First-principles data

Cd(IO3)2 in P1 was studied in PBEsol, where its formation energy equals -0.6 eV/atom. Within r2SCAN+rVV10, ReAlO$_{2}$F$_{4}$ in #123 is found to have a formation energy of -2.9 eV/atom. Within linear response in PBEsol, ThSi2-type BaGe$_{2}$ is found to have an electron-phonon coupling parameter λ$_{el}$-ph of 0.83. Within r2SCAN, static, by perturbation theory, InLiSi$_{2}$As$_{4}$ in #82 is found to have a powder average of the second-order non-linear coefficient d at zero frequency of 79.01 pm/V and a max. static d$_{eff}$ (all polarizations parallel) of 107.95 pm/V. ZnNb$_{5}$Zr$_{2}$ in #166 was studied in r2SCAN, where its formation energy equals 0.0 eV/atom. Within r2SCAN, Zr$_{6}$Li$_{10}$S$_{17}$ in #12 (remark: without LO-TO splitting) is found to have a highest Γ-point phonon frequency of 424 cm-1. Within Boltzmann equation in r2SCAN, PbCa$_{6}$SBr$_{6}$Cl$_{6}$ in #148 (temperature: 200) is found to have an average lattice thermal conductivity at 200 K from the Boltzmann transport equation with r2SCAN of 1.17 W/mK. LuOAt in #59 was studied in derived from perturbation theory for the dielectric response (r2SCAN), where its Δn (in-plane) equals 0.289. Within r2SCAN+rVV10, BiCdBaP in #129 is found to have an atomic volume of 29 A^3/atom. Zn$_{2}$SrP$_{2}$ in #164 was studied in r2SCAN, where its ρ equals 4.55 g/cm3, its ΔE vs. competing phases equals -98 meV/atom and its E$_{coh}$ per atom equals 3.14 eV/atom. Within PBEsol, BeTaB in #187 (wavelength: 633, thickness: 10) is found to have a minimum ħω_p over polarizations of 1.88 eV, a reflectance (633 nm) of 51 %, a −ε′/ε″ (633 nm) of 0.00, a lightness in CIE L*a*b* colour space of 76, an a* (+ red, − green) of 0.00 and a CIE 1976 colour parameter b* of 1. Within r2SCAN, Sc$_{2}$Ni$_{2}$Se$_{3}$ in #44 (remark: without LO-TO splitting) is found to have a highest Γ-point phonon frequency of 268 cm-1. Within PBEsol, ReHf$_{3}$ in #71 (wavelength: 800, thickness: 10) is found to have a CIE 1976 a,b chroma of 2, a flat-surface solar absorptance of 44 %, a luminous transmittance T$_{lum}$ at a film thickness of 10 nm of 22 % and a hyperbolic window width ΔE of 0.00 eV. Within r2SCAN+rVV10, TlIO$_{3}$ in #160 is found to have a lowest optical phonon frequency ω$_{opt}$(Γ) of 48 cm-1 and a highest zone-centre vibrational frequency including the LO shift of 782 cm-1. Ti$_{2}$EuSrO$_{5}$ in #123 was studied in PBEsol, where its thermal pressure coefficient at 300 K (PBEsol) equals 4.82 MPa/K and its mean linear CTE mismatch vs 11 × 10⁻⁶/K (300–1000 K, PBEsol) equals 2.1 ppm/°C. Within r2SCAN, WSm$_{2}$SiO$_{8}$ in #82 is found to have a total (electronic + ionic) dielectric constant of 16. Ti$_{2}$Cr$_{3}$CN$_{4}$ in #166 was studied in r2SCAN, where its formation energy equals -1.1 eV/atom. Within PBEsol, GaZnMg$_{2}$ in #225 is found to have a ρ of 4.26 g/cm3 and a density of states at the Fermi level of 0.32 per eV per atom. Within r2SCAN's bands with HSE06's correction to the gap (with spin-orbit coupling), Zn$_{2}$GeS$_{4}$ in #82 (temperature: 300, carriers: holes, doping: 19) is found to have a computed electronic band gap E$_{g}$ with SOC included of 3.08 eV. Within r2SCAN, tetragonal Li2CuTaSe4 in P-42m is found to have a shear modulus of elasticity of 8 GPa and a modulus of elasticity in tension of 21 GPa. Within r2SCAN+rVV10, MoHg$_{2}$O$_{4}$ in #13 is found to have a DOS effective mass of electrons m$_{de}$ of 0.76 m₀, a lightest principal electron mass of 0.51 m₀, an effective electron mass m$_{n}$* in the direction of largest mass of 1.31 m₀, a splitting between the lowest and next conduction bands at the conduction band minimum of 0.96 eV, a valence-band DOS effective mass of 1.16 m₀ and a minimum eigenvalue of the hole effective-mass tensor of 0.65 m₀. YOTeBr in #129 was studied in r2SCAN+rVV10, where its hyperbolic window width ΔE equals 0.98 eV, its CIE 1976 a,b chroma equals 9, its lightness in CIE L*a*b* colour space equals 58, its a* (+ red, − green) equals -9, its CIE 1976 colour parameter b* equals 0.00 and its minimum ħω_p over polarizations equals 0.01 eV. Al$_{5}$Ba in #191 was studied in r2SCAN, where its formation energy equals -0.2 eV/atom. Within G0W0@r2SCAN, MoTaLiO$_{6}$ in #159 (gap: G0W0, wavelength: 285, thickness: 500) is found to have a computed E$_{g}$ (G0W0, target gap for shifting the spectrum) of 3.68 eV and a one-shot GW band gap of 3.68 eV. LaSeCl in Pnma was studied in r2SCAN+rVV10, averaged at 300 K, where its average hole effective mass equals 0.95 m₀. CuY$_{4}$S$_{3}$ in #139 was studied in linear response in PBEsol, where its electron-phonon coupling parameter λ$_{el}$-ph equals 0.39. Within r2SCAN, W7ReAlSi3 in C2 is found to have a magnetic moment of 0.0 Bohr magnetons per atom. BaNaAs in #216 was studied in an independent-particle absorption spectrum (r2SCAN+rVV10, shifted to HSE06's gap), where its ε$_{∞}$ (IPA) equals 6.27, its Δn(ω→0) in the IPA equals 0.000, its n(0) (IPA) equals 2.50, its variation of the optical absorption onset with polarisation equals 0.00 eV and its computed absorption onset offset E$_{onset}$ − E$_{g}$ equals 0.63 eV. Sn$_{3}$Bi$_{2}$Se$_{6}$ in #12 was studied in HSE06, where its computed band gap equals 0.0 eV. Within r2SCAN, AlKF$_{4}$ in #14 is found to have a magnetic moment of 0.0 Bohr magnetons per atom. HgYCsTe$_{3}$ in #63 (gap: own, wavelength: 2000, thickness: 500) was studied in r2SCAN+rVV10 with independent particles and r2SCAN+rVV10's gap, at 2000 nm, where its index of refraction at λ = 2000 nm (if hν is below the direct bandgap) equals 2.82 and its birefringence Δn at 2000 nm for a photon energy below the direct gap equals 0.311. Within r2SCAN, Cd$_{4}$P$_{2}$Se in #137 is found to have a ρ of 5.55 g/cm3, a ΔE vs. competing phases of 26 meV/atom and an E$_{coh}$ per atom of 2.24 eV/atom.